La5Si2O12 (space group C2/m) by PBEsol -> mean distance from Si to its 6 nearest neighbours 1.841 Å